Calculated properties

The (110) surface of HfPdAgIn (F-43m) (7.0 Å film) was studied in DFT-HSE06, where its computed band gap equals 0.0 eV.
AsPS8Sc2 (P1) was studied in rev-vdW-DF2, where its computed band gap equals 1.2 eV.